an optimally tuned hybrid (PBE-based) predicts that CaNaP in F4̄3m has a calculated difference between the minimum direct gap and the fundamental gap with the optimally tuned hybrid functional of 0.20 eV, a tuned fraction of short-range exact exchange of 33.6 % and a ⟨r²⟩ − ⟨r⟩² of the Wannier function used for tuning of 2.87 Å². an optimally tuned hybrid (PBE-based, with a spin-orbit correction) predicts that Pb₄RbCs₃ in Pmn2₁ has a calculated difference between the minimum direct gap and the fundamental gap with the optimally tuned hybrid functional of 0.17 eV. an optimally tuned hybrid (PBE-based) gives NaClO₄·H₂O in C2/c a calculated difference between the minimum direct gap and the fundamental gap with the optimally tuned hybrid functional of 0.00 eV, a tuned fraction of short-range exact exchange of 46.9 % and a ⟨r²⟩ − ⟨r⟩² of the Wannier function used for tuning of 2.58 Å². an optimally tuned hybrid (PBE-based) gives NaLiSi3O7 in C2221 a calculated difference between the minimum direct gap and the fundamental gap with the optimally tuned hybrid functional of 0.06 eV, a tuned fraction of short-range exact exchange of 38.0 % and a ⟨r²⟩ − ⟨r⟩² of the Wannier function used for tuning of 1.05 Å².